First-principles data

A Hf atom (bonded to 3 O at 1.92 to 2.04 Å and 1 N at 1.95 Å; bonded to the added N; 3.0 Å into the monoclinic HfO2(010) from the electrode's outer plane) at N on O's site (2.1 Å into the monoclinic HfO2(010) from the electrode's outer plane) in a stack of monoclinic HfO2(010) between TiN(001) electrodes was studied in r²SCAN ΔSCF (remark: atoms' shifts narrowly missed their lab check; one small model of the interface; the stack has a lower, rebuilt form; includes a wider rearrangement of the stack; atoms move off their sites; without the defect, a final state screened by an electron from the metal, up to 1 eV under the poorly screened one; a final state screened by an electron from the metal, up to 1 eV under the poorly screened one; the frozen core made Hf's shifts 21% too large in test molecules), where its Hf 4f BE shift vs. the same atom without the defect equals -0.43 eV.
Within PBEsol ΔSCF on r²SCAN geometries, a missing Si atom in hafnon (hafnium silicate) (charge -4, atom: Hf with 8 O at 2.05 to 2.32 Å, 2.8 Å from the defect) (remark: such values missed their lab check, which had only other elements; the frozen core may make Hf's shifts 10 to 20% too large) is found to have a Hf 4f core-level binding energy shift from the defect-free crystal of -1.64 eV.
Within PBEsol ΔSCF on r²SCAN geometries, interstitial Hf in monoclinic HfO2 (space group P21/c) (charge +2, atom: Hf with 7 O at 2.05 to 2.26 Å, 4.2 Å from the defect) (remark: such values missed their lab check, which had only other elements; the frozen core may make Hf's shifts 10 to 20% too large; less sure, as charge may have moved towards the hole) is found to have a Hf 4f core-level binding energy shift from the defect-free crystal of 0.33 eV.
Within HSE06 ΔSCF, a Hf atom (bonded to 5 O at 1.96 to 2.11 Å; 2.0 Å into the amorphous HfO2 from the interface) in a stack of HfO₂ on InP(001) (In-term.) (remark: atoms' shifts narrowly missed their lab check; one small model of the interface; the frozen core made Hf's shifts 21% too large in test molecules) is found to have a Hf 4f binding energy shift relative to the average inside the amorphous HfO₂ of -0.30 eV.
Within r²SCAN ΔSCF on HSE06 geometries, a Hf atom (bonded to 7 O at 1.97 to 2.50 Å; 3.4 Å from the defect's centre; 1.0 Å into the amorphous HfO2 from the interface) at interstitial H (charge +1; 1.9 Å into the amorphous Al2O3 from the interface) in a stack of a-HfO₂ on a-Al₂O₃ (remark: atoms' shifts narrowly missed their lab check; one small model of the interface; the frozen core made Hf's shifts 21% too large in test molecules) is found to have a Hf 4f BE shift vs. the same atom without the defect of 0.20 eV.
Within r²SCAN ΔSCF, a defect pair of a substitutional F impurity at the O site and a substitutional Mg impurity at the Hf site in ordered Hf₀.₅Zr₀.₅O₂ (space group Pc, No. 7) (polar orthorhombic phase, Hf and Zr in alternate (001) planes, charge -1, on the O site with 2 Hf at 2.04 to 2.13 Å and 1 Zr at 2.17 Å, atom: Hf with 6 O at 2.02 to 2.23 Å and 1 F at 2.25 Å, 2.3 Å from the defect) (remark: such values missed their lab check, which had only other elements; the frozen core may make Hf's shifts 10 to 20% too large) is found to have a Hf 4f core-level binding energy shift from the defect-free crystal of 0.09 eV, an initial-state component of the hafnium 4f XPS chemical shift, referenced to the defect-free host of 0.06 eV and a core-hole screening component of the hafnium 4f XPS chemical shift vs. the defect-free crystal of 0.03 eV.
A Hf atom (bonded to 7 O at 2.03 to 2.23 Å; 6.4 Å into the orthorhombic Hf0.5Zr0.5O2 from the interface) in a stack of Hf₀.₅Zr₀.₅O₂ (orthorhombic, (100) orientation) on SiO₂ (amorphous) was studied in r²SCAN ΔSCF on HSE06 geometries (remark: atoms' shifts narrowly missed their lab check; one small model of the interface; the alloy is an ordered stand-in; the frozen core made Hf's shifts 21% too large in test molecules), where its Hf 4f core-level shift relative to the mean binding energy inside orthorhombic Hf₀.₅Zr₀.₅O₂ equals 0.04 eV.
A Hf atom (bonded to 7 O at 1.98 to 2.32 Å; 7.1 Å into the amorphous HfSiO4 from the interface) in a stack of HfSiO4 on Si(001) was studied in PBEsol ΔSCF on HSE06 geometries (remark: atoms' shifts narrowly missed their lab check; one small model of the interface; a final state kept from drawing electrons into an empty level; the frozen core made Hf's shifts 21% too large in test molecules), where its Hf 4f binding energy shift relative to the average inside the amorphous HfSiO₄ equals 0.00 eV, its Hf 4f BE shift due to initial-state effects, relative to the average BE inside the a-HfSiO₄ layer equals -0.10 eV and its final-state part of the Hf 4f CLS (vs. a-HfSiO₄ interior mean) equals 0.10 eV.
Within r²SCAN ΔSCF on HSE06+D3(BJ) geometries, a Hf atom (bonded to 7 O at 1.98 to 2.34 Å; 2.0 Å from the defect's centre; 2.9 Å into the amorphous HfO2 from the interface) at an O dangling bond (backed by two Hf) (charge -1; 1.6 Å into the amorphous HfO2 from the interface) in a stack of amorphous HfO₂/monolayer WSe₂ stack (remark: atoms' shifts narrowly missed their lab check; one small model of the interface; the frozen core made Hf's shifts 21% too large in test molecules) is found to have a Hf 4f XPS peak shift toward higher binding energy from the average position inside the amorphous HfO₂ before the defect is introduced of 0.06 eV.
A Hf atom (bonded to 7 O at 2.03 to 2.30 Å; 2.3 Å into the amorphous HfO2 from the interface) in a stack of amorphous HfO2 on monolayer WS2 was studied in HSE06 ΔSCF on HSE06+D3(BJ) geometries (remark: atoms' shifts narrowly missed their lab check; one small model of the interface; the frozen core made Hf's shifts 21% too large in test molecules), where its Hf 4f binding energy shift relative to the average inside the amorphous HfO₂ equals 0.09 eV.
Within PBEsol ΔSCF on HSE06 geometries, a Hf atom (bonded to 5 O at 1.90 to 2.14 Å; 5.7 Å into the amorphous HfO2 from the interface) in a stack of a-HfO₂ on a-In₂O₃ (remark: atoms' shifts narrowly missed their lab check; one small model of the interface; the frozen core made Hf's shifts 21% too large in test molecules) is found to have a Hf 4f binding energy shift relative to the average inside the amorphous HfO₂ of -0.23 eV, a Hf 4f BE shift due to initial-state effects, relative to the average BE inside the a-HfO₂ layer of -0.28 eV and a final-state part of the Hf 4f CLS (vs. a-HfO₂ interior mean) of 0.05 eV.